First-principles data

interfacial diffusion of W at the Ru(0001)/TiN(111) coincidence interface with Ti-terminated TiN, coincidence-site match of 16:13 surface cells, θ = 13.9°, TiN strain 0.3%, 0.3% by RPBE (remark: the same calculation in r2SCAN missed its lab check; an idealized interface) -> relative stability of substitutional W (energy above the lowest-energy W state there) 0.00 eV, energy of the W_Ru–V_Ru pair relative to the most stable W state there 1.58 eV